Calculations on CeCu2Si2 [I4/mmm] with revPBE+D3 yield a C33 of 221 GPa, a C44 of 109 GPa and a C66 of 84.7 GPa.